First-principles data

When the reaction Ga* + F* + H2(g) → GaH* + HF(g) at a top Ga atom (originally bonded to 5 F) on GaF3(01-12) at its fivefold site (2.01 nm² cell) is calculated with rev-vdW-DF2//r²SCAN+rVV10 (remark: not checked against measurements; a state may be metastable), the reaction energy of the ligand's uptake is 1.10 eV.

We ran rev-vdW-DF2//r²SCAN+rVV10 on the reaction Hf* + Cl* + NH3(g) → Hf(NH2)* + HCl(g) at a top Hf atom (originally bonded to 4 O and 3 Cl) on chlorinated monoclinic HfO2(-111), with 9.2 Cl per nm² (1.31 nm² cell) (remark: not checked against measurements; a state may be metastable; includes the strain of a crowded layer; may include a rearrangement of the surface) and found that its reaction energy of the ligand's uptake is -0.24 eV.

When the reaction ZrCl* + F* + SiCl4(g) → ZrCl2* + SiFCl3(g) at a top Zr atom (originally bonded to 6 F; already out on the surface, 6.4 Å from its lattice site) on fluorinated (-111) facet of m-ZrO₂ carrying 18.0 F per square nanometre (in a rebuilt form of the surface, 1.33 nm² cell) is calculated with RPBE//r²SCAN+rVV10 (remark: not checked against measurements; the surface has many rebuilt forms, and lower ones may exist; the surface is metastable, as it has a lower form), the reaction energy of the ligand's uptake is -0.13 eV.

When the reaction Sc* + F* + SiI4(g) → ScI* + SiFI3(g) at a top Sc atom (originally bonded to 6 F) on ScF₃(100) (6-fold coordinated site) (1.62 nm² cell) is calculated with ωB97M-V//r²SCAN+rVV10 (remark: not checked against measurements), the reaction energy of the ligand's uptake is -0.62 eV.

When the reaction Al* + F* + SiCl4(g) → AlCl* + SiFCl3(g) at a top Al atom (originally bonded to 6 F) on (01-12) surface of α-AlF₃ at its hexacoordinate site (1.92 nm² cell) is calculated with ωB97M-V//r²SCAN+rVV10 (remark: not checked against measurements), the reaction energy of the ligand's uptake is -0.21 eV.

We ran rev-vdW-DF2//r²SCAN+rVV10 on the reaction Sn* + THF(g) → Sn(THF)* at a top Sn atom (originally bonded to 5 O and 1 F) on fluorinated rutile SnO2(110), with 9.3 F per nm² (1.29 nm² cell) (remark: not checked against measurements; a state may be metastable; sensitive to the slab's thickness) and found that its reaction energy of the ligand's uptake is 0.62 eV.

We ran ωB97M-V//r²SCAN+rVV10 on the reaction Hf(C2H5)* + F* + C2H6(g) → Hf(C2H5)2* + HF(g) at a top Hf atom (originally bonded to 6 F) on HfF4(-111) (1.78 nm² cell) (remark: not checked against measurements) and found that its reaction energy of the ligand's uptake is 2.39 eV.

We ran ωB97M-V//r²SCAN+rVV10 on the reaction La(CF3COO)* + F* + CF3COOH(g) → La(CF3COO)2* + HF(g) at a top La atom (originally bonded to 9 F) on LaF₃(0001) facet (1.33 nm² cell) (remark: not checked against measurements) and found that its reaction energy of the ligand's uptake is -0.45 eV.

When the reaction HfH3* + F* + H2(g) → HfH4* + HF(g) at a top Hf atom (originally bonded to 6 F) on non-crystalline HfF₄ (1.39 nm² cell) is calculated with rev-vdW-DF2//r²SCAN+rVV10 (remark: not checked against measurements; includes a rearrangement of the surface; one site of one small amorphous model), the reaction energy of the ligand's uptake is 2.09 eV.

When the reaction ZrH2* + F* + SiH4(g) → ZrH3* + SiH3F(g) at a top Zr atom (originally bonded to 6 F) on non-crystalline ZrF₄ (1.39 nm² cell) is calculated with RPBE//r²SCAN+rVV10 (remark: not checked against measurements; one site of one small amorphous model), the reaction energy of the ligand's uptake is 0.50 eV.

When the reaction SnI2* + F* + SiI4(g) → SnI3* + SiFI3(g) at a top Sn atom (originally bonded to 6 F) on SnF₄(001) facet (1.65 nm² cell) is calculated with HSE06-D3(BJ)//r²SCAN+rVV10 (remark: not checked against measurements; a state may be metastable), the reaction energy of the ligand's uptake is -0.47 eV.

When the reaction Mn* + Cl* + HNMe2(g) → Mn(NMe2)* + HCl(g) at a top Mn atom (originally bonded to 5 Cl) on MnCl₂(10-14) facet (1.58 nm² cell) is calculated with rev-vdW-DF2//r²SCAN+rVV10 (remark: not checked against measurements), the reaction energy of the ligand's uptake is 0.88 eV.

We ran HSE06-D3(BJ)//r²SCAN+rVV10 on the reaction Fe(hfac)2* + Hhfac(g) → Fe(hfac)3* + H* (on O) at a top Fe atom (originally bonded to 5 O) on bare α-Fe2O3(01-12) (1.35 nm² cell) (remark: not checked against measurements; a state may be metastable; crowded by its periodic images) and found that its reaction energy of the ligand's uptake is -1.72 eV.

When the reaction Cu* + Cl* + C2H6(g) → Cu(C2H5)* + HCl(g) at a top Cu atom (originally bonded to 3 Cl) on CuCl(110) (1.60 nm² cell) is calculated with rev-vdW-DF2//r²SCAN+rVV10 (remark: not checked against measurements; the whole slab distorted, so it may not be the real surface), the reaction energy of the ligand's uptake is 1.71 eV.

We ran HSE06-D3(BJ)//r²SCAN+rVV10 on the reaction Al(NMe3)* + NMe3(g) → Al(NMe3)2* at a top Al atom (originally bonded to 3 F and 3 O) on fluorinated alpha-Al₂O₃(0001), 10.2 F/nm² (in a rebuilt form of the surface, 1.37 nm² cell) (remark: not checked against measurements; a state may be metastable; the surface has many rebuilt forms, and lower ones may exist) and found that its reaction energy of the ligand's uptake is -0.33 eV.